First-principles data

The (100) facet of Rh3Ir in I4/mmm (5.7-Å-thick slab) was studied in PET-MAD-S 1.6 (machine-learned potential), where its surface energy equals 2.70 J m⁻².
A neutral interstitial B atom in Rh3Y2Si in R-3m (24-atom simulation cell, with respect to the elemental phases) was studied in PET-OMAD-S (machine-learned potential), where its formation enthalpy equals 1.32 eV.